## Pb15MoS16 (I4/mmm)
r2SCAN+rVV10 results
V/N: 26 Å3/atom

## ThTe2 (P-3m1)
r2SCAN+U+rVV10 results
magnetic moment: 0.0 μ_B/atom

## cubic ScZrFe$_4$ (F-43m), (100) facet
r²SCAN results
E$_{vac}$ − E$_F$: 3.5 eV

## triclinic Ag$_{13}$Zn$_2$ (P-1)
RPBE results
remark: relaxed again to a volume 8% larger than its try's
H adsorption energy (RPBE): 0.29 eV
*OH adsorption energy ΔE from RPBE: 0.05 eV

## Rb2Sr8Te9 (R-3m)
vdW-DF-cx results
V/N: 38 Å3/atom

## orthorhombic MgZn$_2$S$_3$ (Cmc2$_1$)
r²SCAN results
G-modulus: 29 GPa
Young's modulus: 76 GPa

## monoclinic Ag$_3$Zn$_2$Ga (P2$_1$/m)
r²SCAN results
volumetric mass density: 9.08 g/cm3
atomisation energy per atom: 2.40 eV atom⁻¹
density of states at the Fermi level: 0.254 per eV per atom

## tetragonal Li$_3$MoO$_4$ (I-42m), (301) facet
r2SCAN+U results
surface energy σ: 0.8 J/m2

## Ta17Se3S4 (P4/nmm)
r2SCAN+rVV10 results
V/N: 18 Å3/atom

## orthorhombic Ag$_2$ZnF$_4$ (Pbca)
r²SCAN results
calculated direct band gap: 1.57 eV

## monoclinic LaCuO$_2$ (P2$_1$/m)
r2SCAN+U+rVV10 results
magnetic moment: 0.0 μ_B/atom

## Ir3Pd9Al8Bi4 (P-42m)
r²SCAN results
volumetric mass density: 10.36 g/cm3
atomisation energy per atom: 4.71 eV atom⁻¹
density of states at the Fermi level: 0.319 per eV per atom

## Zr3SiN (Cmcm), (011) surface
r²SCAN results
surface energy σ: 2.1 J/m2

## tetragonal Ni$_4$GaSi$_7$ (I4$_1$/a), hydrogen at an interstitial site
r²SCAN results
H–host binding energy for a single guest atom: -1.64 eV
relaxation volume of one H interstitial: 3.8 Å^3
net spin moment change of the simulation cell after inserting one hydrogen atom: 0.00 μB

## Bi2PdO4 (P4/ncc)
r²SCAN results
magnetic moment: 0.0 μ_B/atom

## hexagonal Mg$_2$PtSi (P6$_3$/mmc)
r²SCAN results
G-modulus: 68 GPa
Young's modulus: 169 GPa